Computed values

With r2SCAN+rVV10, we obtain for a polar o-phase (Pca21) ZrO2 (010) film with 6 layers of metal ions and vacuum on both sides (clean slab with relaxed in-plane lattice vectors, areas from the initial (as-cut) cell, polar axis along [001]) (remark: not checked against measurements) a layer-averaged cation Bader charge (cation layer 1 from the surface, mean of top and bottom) of 2.59 e, a layer-averaged cation Bader charge (cation layer 2 from the surface, mean of top and bottom) of 2.67 e and a layer-averaged cation Bader charge (cation layer 3 from the surface, mean of top and bottom) of 2.68 e.
Calculations on a polar o-phase (Pca21) HfO2 (101) film with 8 layers of metal ions and vacuum on both sides (polar axis c, with 1 × (O²⁻ added on the positive face and O²⁻ taken off on the negative face) per 36 Å² cell) with r2SCAN+rVV10 (remark: not checked against measurements) yield a layer-averaged cation Bader charge (cation layer 1, numbered from the positive face of the polarisation) of 2.56 e, a layer-averaged cation Bader charge (cation layer 2, numbered from the positive face of the polarisation) of 2.64 e, a layer-averaged cation Bader charge (cation layer 3, numbered from the positive face of the polarisation) of 2.66 e, a layer-averaged cation Bader charge (cation layer 4, numbered from the positive face of the polarisation) of 2.66 e, a layer-averaged cation Bader charge (cation layer 5, numbered from the positive face of the polarisation) of 2.66 e and a layer-averaged cation Bader charge (cation layer 6, numbered from the positive face of the polarisation) of 2.65 e.